clean Ge(100)-p(2×2) with buckled dimers, C atom (bonded to H and 2 C; one of 2 alike) of intact adsorbed MgCp2, 0.78 nm⁻² coverage | PBEsol ΔSCF on r²SCAN+rVV10 geometries (remark: its lab check passed, but had no case like this; partly dissociated, with a bond stretched by over 18%; less sure, as electrons probably drifted into a level that the hole pulls down) | E_B(C 1s) (adsorbate-free surface E_vac = 0, calibrated to one experimental line): 288.89 eV
Hf₀.₅Zr₀.₅O₂ with the monoclinic P21/c structure and 12.5% cationic substitution by Ti, Hf₁₄Zr₁₄Ti₄O₆₄ SQS supercell, one configuration, matched to the polar phase's (111) plane at +2% biaxial strain, own lowest-energy orientation | r2SCAN (remark: not checked against measurements) | energy difference from the polar Pca2_1 film, E − E_film(Pca2_1): -14.4 meV per formula unit
amorphous 1:4:1 indium-gallium-zinc oxide, O atom (bonded to 1 In and 2 Ga at 1.82 to 2.17 Å), undefected host, quenched structure no. 3 | r²SCAN with semicore states (remark: such values missed their lab check; a learned potential made the glass) | ¹⁷O NMR quadrupolar coupling parameter C_Q: 4.35 MHz
RuHCl₃* + H* → RuCl₃* + H₂* on RuAl(110) (Al/Ru termination) | harmonic transition-state theory on r²SCAN+rVV10//rev-vdW-DF2 (remark: the same calculation in rev-vdW-DF2 missed its lab check on barriers; the path's real top is probably higher; probably too high; only an estimate, as no saddle converged; the slab's lower magnetic state isn't used) | log10 of the forward rate coefficient in s⁻¹ per surface site at 200 °C, for unit coverages of the reactants: 3.9 | log10 of the forward rate coefficient in s⁻¹ per surface site at 300 °C, for unit coverages of the reactants: 5.7 | log10 of the forward rate coefficient in s⁻¹ per surface site at 400 °C, for unit coverages of the reactants: 7.0 | log10 of the backward rate constant in site⁻¹ s⁻¹ at 300 °C and unit coverages: 11.0
NiSi₂ in Fm3̄m, oxygen trapped by the silicon vacancy, O with 1 Si and 2 Ni neighbors | r2SCAN (remark: rough, from a coarse k-mesh) | relaxation volume ΔV_rel: -2.4 Å^3
clean (0001) surface of β-Si₃N₄, C atom (bonded to 3 H and N; C-N 1.49 Å; one of 2 alike) of intact adsorbed ZrCp(NMe2)3, 0.67 nm⁻² coverage | r²SCAN ΔSCF on r²SCAN+rVV10 geometries (remark: its lab check passed, but had no case like this; the surface is metastable, as it has a lower form; partly dissociated, with a bond stretched by over 18%) | E_B(C 1s) (adsorbate-free surface E_vac = 0, calibrated to one experimental line): 291.18 eV
amorphous In-Zn-O with In:Zn = 1:5, In atom (bonded to 5 O; to 6 O without the defect; 2.56 Å from the defect) at an O vacancy (charge +2; the missing O was bonded to 1 In and 3 Zn; nearest metals Zn at 2.0 Å, Zn at 2.2 Å, Zn at 2.5 Å, In at 2.6 Å and In at 3.3 Å) | LAK on r²SCAN geometries (remark: such values missed their lab check, which had only other elements; a learned potential made the glass; the sign means little, as η is near 1) | ¹¹⁵In nuclear quadrupole coupling constant (C_Q): -149 MHz
interstitial H in amorphous In-Y-O with an In/Y atomic ratio of 5/1 | DD-PBE0 (remark: a learned potential made the glass; not checked against measurements; in r2SCAN it would probably ionise first at some sites) | site-to-site standard deviation of the lowest H hopping barrier, metal-to-metal hops, q = -1: 0.34 eV